DFT results

r2SCAN+rVV10 gives triclinic Cr<sub>3</sub>As<sub>2</sub>O<sub>8</sub> (P-1) (in the Cu<sub>3</sub>As<sub>2</sub>O<sub>8</sub> lattice) a magnetic moment of 0.9 μB per atom.